crystal	case	method	remark	IAO atomic charge of hafnium in the electronic ground state [e]
dielectric stack of HfO2 on nitrided SiO2 on the (001) surface of silicon	Hf atom (bonded to 7 O at 2.01 to 2.71 Å and 1 N at 2.25 Å; at the SiO2/HfO2 interface nearest the channel's upper face) in a stack	HSE	one small model of the interface	1.60
non-crystalline Hf0.5Zr0.5O2 layer over a non-crystalline SiO2 underlayer	Hf atom (bonded to 6 O at 1.97 to 2.17 Å; 4.0 Å from the defect's centre; 3.3 Å into the amorphous Hf0.5Zr0.5O2 from the interface) at interstitial H (charge -1; 3.0 Å into the amorphous Hf0.5Zr0.5O2 from the interface) in a stack	HSE	one small model of the interface	1.50
orthorhombic HfO2(100)/amorphous SiO2 stack	Hf atom (bonded to 1 H at 1.95 Å and 7 O at 2.02 to 2.35 Å; bonded to the added H; 1.0 Å into the orthorhombic HfO2 from the interface) at interstitial H (charge -1; 1.1 Å into the orthorhombic HfO2 from the interface) in a stack	HSE	one small model of the interface	1.48
non-crystalline HfO2 layer over a non-crystalline InGa3Zn2O8 underlayer	Hf atom (bonded to 5 O at 1.94 to 2.41 Å and 1 F at 1.99 Å; bonded to the added F; 0.6 Å into the amorphous HfO2 from the interface) at an O vacancy with added F (charge +1; 1.1 Å into the amorphous InGa3Zn2O8 from the interface) in a stack	HSE	one small model of the interface; includes a wider rearrangement of the stack	1.61
amorphous HfO2 film on a monolayer of WS2	Hf atom (bonded to 6 O at 2.00 to 2.43 Å and 1 Cl at 2.44 Å; bonded to the added Cl; 2.6 Å into the amorphous HfO2 from the interface) at an O dangling bond (backed by two Hf) with Cl in place of the O (charge 0; 1.0 Å into the amorphous HfO2 from the interface) in a stack	HSE06 on HSE06+D3(BJ) geometries	one small model of the interface	1.40